Calculated properties

Crystal; Symmetry; Functional; Net moment [μB/atom]
nickel telluride (Ni7Te); I4/m; r2SCAN; 0.5
Cd2B2O5; P-1; r2SCAN; 0.0